With HISS, we obtain for Au substituting for Hf in monoclinic HfO2 (overall spin moment 1 μB when the defect charge is -4, 0 μB when it is -5) (remark: it has rearranged away from the named sites; one charge is never the lowest (negative U); an unsure charge correction; such values missed their lab check) a relaxation energy in charge state -4, from the equilibrium geometry of charge state -5 of 1.27 eV, a Huang-Rhys parameter for charge state -4, from the relaxed geometry of charge state -5 of 59, a ħω_eff, charge state q = -4, along the -4/-5 configuration coordinate of 18 meV, a relaxation energy in charge state -5, from the equilibrium geometry of charge state -4 of 1.52 eV, a Huang-Rhys parameter for charge state -5, from the relaxed geometry of charge state -4 of 63 and a ħω_eff, charge state q = -5, along the -4/-5 configuration coordinate of 21 meV.